DFT results

Calculations on Y3AlO6 (R-3) with G0W0 from r²SCAN, with spin-orbit coupling where it matters, at 300 K yield a G0W0 hole density-of-states effective mass of 5.73 m₀.
Calculations on SrGa2P2 (#166) with G0W0 from r²SCAN, with spin-orbit coupling where it matters, at 300 K yield a G0W0 hole density-of-states effective mass of 0.21 m₀.
With G0W0 from r²SCAN, with spin-orbit coupling where it matters, at 300 K, we obtain for CaZn2P2 (#164) a G0W0 hole density-of-states effective mass of 0.52 m₀.
Calculations on tetragonal strontium hafnate (#140) with G0W0 from r²SCAN, with spin-orbit coupling where it matters, at 300 K yield a G0W0 hole density-of-states effective mass of 6.00 m₀.
With G0W0 from HSE06, with spin-orbit coupling where it matters, at 300 K, we obtain for In3PTe3 (#31) (start: HSE06, carriers: holes) a G0W0 hole density-of-states effective mass of 0.67 m₀.
With G0W0 from r²SCAN, with spin-orbit coupling where it matters, at 300 K, we obtain for Ag2CdSnTe4 (#121) a G0W0 hole density-of-states effective mass of 0.36 m₀.
With G0W0 from r²SCAN, with spin-orbit coupling where it matters, at 300 K, we obtain for Ag2HgGeTe2Se2 (C2) a G0W0 hole density-of-states effective mass of 0.43 m₀.
Calculations on AgV3O8 (#11) with G0W0 from r²SCAN, with spin-orbit coupling where it matters, at 300 K yield a G0W0 hole density-of-states effective mass of 12.10 m₀.